| compound | case | functional | remark | result |
|---|---|---|---|---|
| bare Si0.5Ge0.5(100) slab with surface dimers buckled in a p(2 × 2) pattern | F atom (bonded to C; one of 6 alike) of intact adsorbed hexafluorobutadiene, coverage 0.82 × 10¹⁴ cm⁻² | r²SCAN ΔSCF on r²SCAN+rVV10 geometries | its lab check passed, but had no case like this; one random arrangement of the alloy | F 1s core ionization energy (relative to the vacuum level of the surface with no adsorbate, calibrated using one experimental peak) 691.28 eV |
| 2×1-reconstructed Si(100) slab with both atoms of every dimer singly F-terminated | surface Si atom (bonded to 3 Si, and to N of the adsorbate; 1.4 Å below the adsorbate-free surface's top heavy atom; one of 2 alike) beside reacted Zr(NMe2)4 (split into C4H12F2N2Zr (with F2 from the slab, with no bond to the surface) and 2 × C2H6N (on Si)), coverage 0.85 × 10¹⁴ cm⁻² | r²SCAN on r²SCAN+rVV10 geometries | other products may be lower | net Bader charge of the silicon atom in the ground state 0.90 e; final-state Bader charge of Si, including the core-hole charge -0.32 e |
| a-InGaZnO (In:Ga:Zn = 10:1:1) | O atom (bonded to 3 In; 3.26 Å from the defect) at interstitial H (charge -1; as a hydroxyl; nearest metals Zn at 2.5 Å, In at 2.6 Å, In at 2.8 Å, In at 2.9 Å and In at 3.3 Å) | r²SCAN | such values missed their lab check; a learned potential made the glass; it may ionize in a larger cell; metals trap two of the electrons, and in HSE06 such forms are almost never as stable as charge +1 | ¹⁷O C_Q 4.51 MHz; asymmetry parameter of the nuclear quadrupole interaction 0.72 |
| unfunctionalized RuAl(110) | ordered monolayer of the sulfonic acid C18H38O3S (R-SO3H → RSO3* + ½ H2, R = octadecyl), packing density 3.99 molecules/nm², 1 per supercell | rev-vdW-DF2 | this kind of calculation missed its lab check; r2SCAN+rVV10's magnetism here may be an artefact; such changes were mostly too negative | change in work function after coating (Δφ) 0.18 eV |
| amorphous Ga-Zn-O with Ga:Zn = 1:1 | O atom (bonded to 2 Ga and 1 Zn; 3.21 Å from the defect) at an O vacancy holding one H (charge -1; as H on metal; the missing O was bonded to 2 Ga and 2 Zn; nearest metals Ga at 1.1 Å, Ga at 1.7 Å, Zn at 2.3 Å, Zn at 2.4 Å and Zn at 3.5 Å) | r²SCAN | such values missed their lab check; a learned potential made the glass; metals trap two of the electrons | ¹⁷O C_Q 5.62 MHz; asymmetry parameter of the nuclear quadrupole interaction 0.55 |
| aqueous-phase scission of the indium–nitrogen bond in In(NH2)2(NH3)-NHIn(NH2)2(NH3) (a molecular model for InN) by HF | 3 extra explicit H2O, [etchant] = 1 M, incoming ligand coordinates to the metal first | ωB97M-V/SMD//B3LYP-D4 | this method missed its lab check; the metal has fewer neighbors than in many solids, so may react far more easily than its film; the metal may hold too few waters; ωB97M-V's barriers on metals are below measured ones; forms with a further bridge, which can be much lower, were left out | gas-phase ΔEel part of the activation Gibbs energy at 25 °C 28.1 kJ/mol; continuum solvation contribution to ΔG‡ at 25 °C 23.5 kJ/mol; zero-point correction to the Gibbs free energy barrier at 25 °C -1.4 kJ/mol; thermal enthalpy component of the free energy barrier at 25 °C -2.8 kJ/mol; activation entropy term −TΔS‡ at 25 °C 5.6 kJ/mol |
| monoclinic zirconium dioxide | silicon-carbon pair (Si(Zr)–C(O)), charge -2, at a 4-fold site of O, C1 symmetry, local vibrational mode: the 2nd highest of 2 | RPBE at r²SCAN's lattice | its lab check passed, but had no case like this; the structure may be metastable in r2SCAN; may lie within the host's longitudinal optical band | harmonic wavenumber 830 1/cm |
| transition state for acid hydrolysis of the Cd-Se bond of Cd(OH)(H2O)2-SeH (a CdSe cluster model) by H3O⁺ in water | 3 further explicit waters, etchant at 1 mol/L, hydrolysis; at this point: 2 Cd-O bonds form and Cd-Se breaks | B3LYP-D4/C-PCM | a structure keeps a stray imaginary mode | length of the Cd–Se bond to the leaving group 3.395 Å; imaginary frequency (absolute value) 63 1/cm |